crystal	space group	system	method	mean density of states in a window of roughly ±0.2 eV centred on E_F [states/eV per atom]	average electron speed at the Fermi level [10⁵ m/s]
Ti2ZrN	Cmmm, No. 65	on the lattice of ZrTi2O	DFT (LDA)	0.480	3.623